DFT results

formula	symmetry	case	experiment	theory	formation enthalpy [eV per atom]
KTl2PdCl5	P4/mmm	no spin	-	r²SCAN+rVV10	-1.26
AgScSe2	R3m	-	-	r²SCAN+rVV10	-1.26
PtPdMg2	P4/mmm	-	-	r²SCAN	-0.82
RhLu3O6	R-3	-	-	r²SCAN+rVV10	-3.17
RhCo2Sr3O9	Cm	-	-	r²SCAN+U	-1.93
Ti2Si3O10	Fdd2	-	-	r²SCAN	-3.03
Ni2P2O7	C2/m	-	-	r²SCAN	-1.98
Cd4Pb3Te2I10	P-3m1	-	-	r²SCAN+rVV10	-0.65
La2Ac3Sb3As	P63/mcm	-	-	r²SCAN	-1.35
C2NCl5	P21/m	-	-	r²SCAN+rVV10	-0.07
Mo2BeLi2O5	Cm	-	-	r²SCAN+U	-2.18
Pt4Rh2GeSi	Cm	non-spin-polarized	-	r²SCAN	-0.45
RbSmO2	R-3m	-	-	r²SCAN	-2.86
MnK3As2	Ibam	-	-	r²SCAN	-0.54
Co2Mg	Fd-3m	-	-	r²SCAN	0.02
NdRh3B	Pm-3m	-	-	r²SCAN	-0.75
SnGa5Ba5	P-6m2	-	-	r²SCAN	-0.60
Ba2VMoO6	I4/mmm	-	-	r²SCAN+U	-2.78
MnO2	C2/m	-	MnO2 (pyrolusite, P42/mnm): formation enthalpy -520.03 kJ/mol (298 K)	r²SCAN+U	-1.81
MgLa2Ge2	P4/mbm	-	-	r²SCAN	-0.85
NbKS2	P63/mmc	-	-	PBE	-1.21
Fe4Ac3LaO12	Pm	-	-	r²SCAN+U	-2.85
NdLiO2	Pmmn	-	-	r²SCAN	-3.00
P4Se4	C2/c	-	-	r²SCAN+D4	-0.03
La4Pd3Sb8	P-42m	-	-	PBE	-0.88
Ti4H5	P-42m	-	-	r²SCAN	-0.45
InW2C	P63/mmc	-	-	r²SCAN	0.24
CrCs2Se2	Cmcm	-	-	PBE	-0.78
CrP2O7	P21	-	-	r²SCAN	-2.25
HfTh2ZnP2N8	P1	-	-	PBEsol	-1.08
NbN	Pm-3m	-	NbN (hexagonal): formation enthalpy -56.8 kcal/mol	r²SCAN	-0.73
Sc2Sb	I4/mmm	-	-	r²SCAN+rVV10	-0.88